At the DFT-HSE06 level, Si on B's site next to a vacancy of B in BN in F-43m (charge +1, spin 3/2, about Cs symmetry, nucleus: B with 4 N at 1.53 to 1.58 Å, 3.1 Å from the atom with the most spin, mean of 4 alike) shows a nuclear quadrupole coupling constant of ¹¹B of 0.26 MHz, an EFG asymmetry (V_xx − V_yy)/V_zz of 0.53, a Voronoi spin population of the atom of -0.006 electrons, a local s-channel spin population (PAW-sphere projection) of -0.004 electrons and an integrated p spin density inside the atomic PAW sphere of -0.012 electrons. At the DFT-r2SCAN level, an In atom (bonded to 5 O; 3.14 Å from the defect) at an O vacancy with one H 2.5 Å away (charge -1; as H on metal; the missing O was bonded to 4 In; the metals nearest to the vacant site are In at 1.9 Å, In at 2.0 Å, In at 2.0 Å, In at 2.4 Å and In at 3.7 Å) in non-crystalline In–Ga–Zn oxide with [In]:[Ga]:[Zn] = 4:1:1 (remark: such values missed their lab check, which had only other elements; a learned potential made the glass; the structure isn't a minimum in HSE06; it may ionize in a larger cell; metals trap two of the electrons, and in HSE06 such forms are almost never as stable as charge +1; includes a lasting rearrangement of the glass) shows a quadrupole coupling constant C_Q of ¹¹⁵In of 235 MHz and an electric-field-gradient (EFG) asymmetry η of 0.42. According to DFT-r2SCAN, an O atom (bonded to 4 In; 3.72 Å from the defect) at interstitial H (charge -1; as a hydroxyl; nearest metals Ga at 2.4 Å, In at 2.6 Å, Ga at 2.8 Å, In at 3.0 Å and In at 3.1 Å) in amorphous In-Ga oxide (In:Ga = 2:1) (remark: not checked against measurements; a learned potential made the glass; metals trap two of the electrons, and in HSE06 such forms are almost never as stable as charge +1; without the cell's charged background, about 0.2 eV higher per unit of positive charge; with the core hole its sign may differ) has an O 1s XPS binding energy shift (initial-state approximation) referenced to the mean of all O sites in the defect-free film of 0.18 eV and an O 1s binding energy shift in the initial-state approximation, relative to the same atom without the defect of -0.18 eV. At the r2SCAN+rVV10 level, H-covered Ag(111) at a coverage of 3.5 H atoms/nm², starting from the clean surface (periodic surface cell, 0.86 nm² in area) (remark: from a provisional projection) shows a mean ICOHP of the intact Ag–Ag back bonds before modification, for surface Ag bonded to 1 H of the added atoms of -0.62 eV and a final-state average ICOHP of the unbroken back bonds to Ag of surface Ag atoms having 1 added H neighbors of -0.58 eV.